Computed values

crystal  space group  method  remark  ω_max(Γ) [1/cm]
Zr4P  Pm-3m, #221  PET-OMat-S (machine-learned potential)  without LO-TO splitting  489